Simulation summary

| Compound | Space group | Theory | Remark | net spin moment [Bohr magnetons per atom] |
|---|---|---|---|---|
| CuZn23O24 | Cmmm | r2SCANh | the magnetic order is undecided | 0.02 |
| Ca2ZnSi2O7 | No. 113 | r2SCAN | - | 0.00 |